rock-salt HfN by revTPSS -> density of states within about 0.4 eV of the Fermi energy 0.296 states/eV per atom
Se1 Te1 W1, atomically thin sheet, two layers, turned 180°, Te over Se by HSE06@PBE -> calculated bandgap 1.32 eV
trigonal Be2 Ge2 Nb1 Y1 [P-3m1] by DFT-r2SCAN -> E<sub>form</sub> -0.54 eV per atom
orthorhombic As2 Ba2 I2 Pb1 Sn1 [Pmm2], 2 + 2 superlattice by DFT-PBE -> E<sub>form</sub> -0.70 eV per atom
monoclinic Mo1 S4 Ta1 [Cm] by DFT (LDA) -> density of states within about 0.4 eV of the Fermi energy 0.499 states/eV per atom
tetragonal Nb1 O4 Y1 [I-4m2] by SevenNet-0 (machine-learned potential) -> E<sub>form</sub> -3.03 eV per atom
HfSe2, sheet, two layers, parallel, Se over Hf by PBE0@PBE -> ionization potential (IP) 6.25 eV
Ga4P2SbAs [Cm], 1 + 1 superlattice by DFT-PBE (remark: doubtful: it includes the strain energy of another functional's geometry) -> E<sub>form</sub> -0.27 eV per atom
defect chalcopyrite HgGa2S4 [I-4] by DFT-PBEsol -> unit-cell parameter a 5.511 angstrom, unit-cell edge length c 10.23 angstrom, ρ 5.005 g/cc, ⟨d<sub>NN</sub>⟩ 2.322 angstrom, mean interatomic distance between gallium and its 4 nearest neighbouring atoms 2.287 angstrom [experimental value: a = 5.507, c = 10.23 Å (tetragonal), density = 5 g/cm³ (defect chalcopyrite)]
Bi2 S3, atomically thin sheet by r2SCAN+D3(BJ) -> ionization potential (IP) 6.65 eV
Pt1 S2, atomically thin sheet, two layers, turned 180°, S over S by r2SCAN+D3(BJ)+SOC -> binding energy per unit area between the two layers 0.219 J/m²
S1 Se1 Ti1, atomically thin sheet, two layers, parallel, Se over S by PBE+D3(BJ) (remark: doubtful) -> work function φ 5.49 eV
Ni4Si3Ge [Pm] by SevenNet-l3i5 (machine-learned potential) -> E<sub>form</sub> -0.46 eV per atom
S1 Sn1 Te1, atomically thin sheet, two layers, turned 180°, Te over S by r2SCAN+D3(BJ) -> density of states within about 0.2 eV of the Fermi energy 0.289 states/eV per atom, binding energy per unit area between the two layers 0.192 J/m²
monoclinic Cu3 Ir2 Ni3 [P2/m], 1 + 1 superlattice by PET-OMat-S (machine-learned potential) -> bulk modulus B<sub>0</sub> 203 GPa
cubic Mo1 O3 [Pm-3m] by revPBE -> E<sub>form</sub> -1.83 eV per atom [experimental value: Mo1 O3 (molybdite, Pnma): formation enthalpy = -745.2 kJ/mol (298 K)]
rhombohedral H8 Hf2 Sn1 Zr1 [R-3m], 1 + 1 superlattice by AM05 (remark: doubtful: it includes the strain energy of another functional's geometry) -> E<sub>form</sub> -0.25 eV per atom
trigonal Cd2 Ge1 N4 Si1 [P3m1], 1 + 1 superlattice by DFT-PBEsol -> ρ 6.229 g/cc, ⟨d<sub>NN</sub>⟩ 1.877 angstrom, unit-cell parameter a 3.193 angstrom, unit-cell edge length c 11.52 angstrom, mean nearest-neighbor distance d<sub>NN</sub>(Ge) 1.749 angstrom, mean nearest-neighbor distance d<sub>NN</sub>(Si) 1.636 angstrom
trigonal Mo1 S1 Se1 Te2 W1 [P3m1], 1 + 1 superlattice by GW (G0W0 from PBE) (remark: doubtful) -> calculated bandgap 0.79 eV
WGaB [Cmcm] by PET-MAD-S 1.6 (machine-learned potential) -> average volume per atom 11.5 Å3/atom
Se2 Sn1 Zn1, atomically thin sheet, two layers, parallel, Se over Zn by PBE+D3(BJ) (remark: doubtful) -> electron affinity 5.49 eV
Pb2Sn2Se2TeS [P4/mmm], 1 + 1 superlattice by PW91 (remark: doubtful: it includes the strain energy of another functional's geometry) -> E<sub>form</sub> -0.46 eV per atom
rhombohedral Na2 Nb1 O6 Ta1 [R3] by MS2 (remark: doubtful) -> directionally averaged hole effective mass (harmonic mean) 4.085 m_0
monoclinic Nb1 S4 Se4 Ta1 W2 [Pm], 2 + 2 superlattice by DFT-r2SCAN -> density of states within about 0.4 eV of the Fermi energy 0.399 states/eV per atom
Mo1 S1 Te1, atomically thin sheet by DFT (LDA) (remark: doubtful) -> ionization potential (IP) 5.98 eV
Pt1 S1 Se1, atomically thin sheet by PBE+D3(BJ) (remark: doubtful) -> ionization potential (IP) 6.31 eV
tetragonal Cd1 Se1 Te1 Zn1 [P-4m2], 2 + 2 superlattice by DFT-PBEsol -> directionally averaged hole effective mass (harmonic mean) 0.152 m_0
monoclinic Nb1 Sb4 Ta1 [P2/c], 2 + 2 superlattice by WC -> E<sub>form</sub> -0.20 eV per atom
monoclinic S1 Se2 Te1 Ti2 [Pm] by r2SCAN+D3(BJ) -> average volume per atom 23.0 Å3/atom
trigonal Mo1 S2 Se1 Te1 W1 [P3m1], 1 + 1 superlattice by PET-MAD-S 1.6+D3(BJ) (machine-learned potential) -> average volume per atom 20.2 Å3/atom
tetragonal Al1 Ge1 La2 Pt4 Si2 [P4mm], 1 + 1 superlattice by DFT (LDA) (remark: doubtful: it includes the strain energy of another functional's geometry) -> E<sub>form</sub> -1.08 eV per atom
trigonal Cd3 Hg1 S1 Se1 Te2 [P3m1], 1 + 1 superlattice by Stillinger-Weber (force field) -> bulk modulus B<sub>0</sub> 48 GPa